{"compound": "orthorhombic Hf5ScAu8", "space_group": "Amm2", "method": "DFT-HSE06", "ΔE_mix vs. I4/mmm Sc3Au4 and I4/mmm Hf3Au4 [meV per atom]": 33.77}
{"compound": "orthorhombic Hf3Sc3Au8", "space_group": "Amm2", "method": "OFR2", "remark": "doubtful: it includes the strain energy of another functional's geometry", "ΔE_mix vs. I4/mmm Sc3Au4 and I4/mmm Hf3Au4 [meV per atom]": 17.79}